Computed values

NbMo2S5Se (Cm) | r2SCAN+D3(BJ) | average spacing between adjacent layers 6.077 Å